First-principles data

Task: estimate the HSE06 hybrid DFT result for Na₂CsRbSeS in Imm2.
Answer: theoretical minimum direct band gap 3.164 eV, harmonic average of the effective mass of holes over crystal directions 1.190 mₑ, Voigt–Reuss–Hill shear modulus 10.46 GPa, Hill-averaged Young's modulus 26.85 GPa, ν (Hill average) 0.284 and longitudinal wave velocity of the polycrystalline aggregate 3.217 km s⁻¹

Task: estimate the r2SCAN meta-GGA result for PbSr₆O₈ in Fm3̄m.
Answer: ε(0) 13